Formula, Space group, Functional, Result
Rh4Pd5Si4, I4/m, r2SCAN meta-GGA, colour CIELAB (L*) 78; colour CIELAB (a*) 0.00; colour CIELAB (b*) 5; colour CIELAB (C*) 5
monoclinic CoCaRbCl5, "C2/c, no. 15", r2SCAN+U+rVV10, net magnetic moment 0.38 μB/atom
monoclinic SnNa2Se3, "P21/c, no. 14", r2SCAN+rVV10, formation energy -0.92 eV/atom
tetragonal Zn3PdZr4, "P4/mmm, no. 123", r2SCAN meta-GGA, interband ε2 (3 eV) 12; interband ε2 (5 eV) 7.6
Ni19Ge12, C2, r2SCAN meta-GGA, volume 12.3 Å³/atom
orthorhombic IrSI, "Pmmn, no. 59", r2SCAN+rVV10, hole density of states mass 0.46 m_e; effective density of valence states at 300 K 8e+18 per cm³; distance to the next valence band 0.71 eV
orthorhombic VSe2, "Fmm2, no. 42", r2SCAN+rVV10 shifted to the HSE06 gap, calculated onset above band gap 0.20 eV; onset of direct absorption at 10 per μm 1.45 eV; direct absorption at 589 nm 35 per μm; efficiency of an ideal solar cell 0.5 μm thick by direct absorption 19.9 %
NiBO3, R-3c, r2SCAN+U, unscreened plasma energy of free electrons 2.19 eV; sunlight absorbed by an opaque piece 65 %; daylight through a 10 nm film 71 %; width of hyperbolic range 0.00 eV; mean interband ε2 from 800 to 2500 nm 12
trigonal Zr2YN3, "P-3m1, no. 164", r2SCAN meta-GGA, mean Bader charge (Y) 1.82 e; mean Bader charge (Zr) 2.04 e; mean Bader charge (N) -1.97 e
tetragonal CuPtSrSb2, "P4/nmm, no. 129", r2SCAN meta-GGA, permittivity at 633 nm (ε1) 0.07; permittivity at 633 nm (ε2) 7.6
orthorhombic Au2PdTi2, "Cmcm, no. 63", r2SCAN meta-GGA, resistivity times mean free path along worst axis 27.3 ×10⁻¹⁶ Ω m²
orthorhombic Rb5OBrCl2, "Immm, no. 71", r2SCAN+rVV10, hole mass (along a) 0.44 m_e
monoclinic CuPO4, "Cc, no. 9", r2SCAN+rVV10, nearest neighbours (P–O) 1.52 Å; nearest neighbours (Cu–O) 1.82 Å
monoclinic VNaCs2Se4, "P21/m, no. 11", r2SCAN+rVV10, distance to the next valence band 0.02 eV
monoclinic RbCsGeTeS2, "C2/m, no. 12", r2SCAN+rVV10, distance to the next valence band 0.09 eV
monoclinic CrAlTe4, "P2/m, no. 10", r2SCAN+rVV10, "sizes of spin moments (with spin-orbit coupling, Cr) 2.99 μB"